| Formula | Symmetry | Method | Result | observed |
|---|---|---|---|---|
| MoF4 | Fmmm | r2SCAN+U | ρ 4.40 g/cc; decomposition energy ΔE_d (compound minus competing phases) 50 meV atom⁻¹ | - |
| TlICl4 | Imma | DFT-r2SCAN | ρ 3.46 g/cc; E_coh 2.05 eV per atom | - |
| cadmium palladium fluoride CdPd2F6 | P2_1/c | DFT-r2SCAN | ρ 5.61 g/cc; decomposition energy ΔE_d (compound minus competing phases) 20 meV atom⁻¹; E_coh 3.37 eV per atom | - |
| MoCl3 | P63/mcm | r2SCAN+rVV10 | ρ 3.43 g/cc; E_coh 3.74 eV per atom | MoCl3 (monoclinic): density = 3.74 g/cm³ (298 K) |